DFT results

compound  symmetry  functional  result
Cr$_2$S$_2$IBr  #25  r2SCAN+rVV10  calculated lowest direct bandgap 0.83 eV; calculated band gap with SOC 0.73 eV
CaVSb2O8  Cmmm  r2SCAN+U  ΔH$_f$ -2.13 eV atom⁻¹